Simulation summary

Crystal	Space group	System	measured	Theory	Remark	Result
niobium pentoxide	Pmmn	(010) surface, thickness t = 12.8 Å	Nb2O5 (phase not stated): electron affinity 4.33 eV	DFT-LDA	-	electron affinity 5.0 eV
LuLa	P-6m2	-	-	PET-OMat-S (machine-learned potential)	-	volume 33 Å³ per atom
GaAlNAs	P3m1	-	-	optB88-vdW	-	volume 17 Å³ per atom
Ni	Fm-3m	-	ordered moment 0.6 μB (fcc, for Ni, 0 K, neutron diffraction)	DFT (PBE)	-	density of states within about 0.4 eV of the Fermi level 1.484 states/eV per atom; spin polarisation near the Fermi level -69.13 %; largest spin moment on one atom 0.634 μB
CsCl-type rubidium iodide	Pm-3m	(110) surface, thickness t = 15.4 Å	bulk RbI (Fm-3m): band gap 6.24 eV (from Wannier series limit, n=1 and 2 lines, optical exciton series)	PBE+D4	-	calculated smallest direct gap 3.246 eV
MnFeP2Te6	R3	atomically thin sheet, 1L	-	DFT-LDA	doubtful	density of states at the Fermi level 0.764 states/eV per atom; spin polarisation near the Fermi level -25.56 %; largest spin moment on one atom 2.840 μB
ZrSeTe	P3m1	atomically thin sheet, 1L	-	BLYP	-	density of states within about 0.2 eV of the Fermi level 0.257 states/eV per atom
InGaSeS	-	atomically thin sheet	-	PBEsol+D3	doubtful	electron affinity 4.3 eV
La2SSe2	P-6m2	-	-	PET-MAD-S 1.6 (machine-learned potential)	-	bulk modulus 46 GPa
Tl2TiF6	P-3m1	(11-20) surface, thickness t = 8.8 Å	-	r2SCAN meta-GGA	-	ionization energy 8.0 eV
Ta2Mo2AsP3	Cm	(010) surface, thickness t = 8.3 Å	-	rev-vdW-DF2	-	density of states within about 0.2 eV of the Fermi level 0.598 states/eV per atom
Hf2ZrSnS8	P2/m	Ti(Hf) defect (site 2 of 2), 1 out of 4	-	PBE+D3(BJ)	-	calculated gap between filled and empty levels 0.000 eV
Pt2Mo-type VNi2	-	(010) surface, thickness t = 8.8 Å	-	DFT (PBEsol)	-	mean distance to the nearest neighbour 2.459 Å; distance between the film's outermost nuclei 7.033 Å; shortest distance between two atoms 2.428 Å
TiSSe	R3m	sheet, 3 layers	-	PW91	doubtful: the smearing may have much effect on the result	ionization energy 6.1 eV
HfZrSi2SeS	Imm2	-	-	PET-OMAD-S (machine-learned potential)	-	shear modulus (Hill average) 77.99 GPa; Young's modulus (Hill average) 193.1 GPa; highest zone-centre vibration of the computed cell 381.4 cm⁻¹; energy of mixing from Zr2Si2SeS and Hf2Si2SeS in the P4mm structure 0.416 meV/atom; Poisson's ratio (Hill average) 0.238; longitudinal speed of sound in a polycrystal 5.662 km/s
Bi3SbSe2Te4	Cm	-	-	DFT (PBEsol)	-	shear modulus (Hill average) 20.76 GPa; Young's modulus (Hill average) 51.51 GPa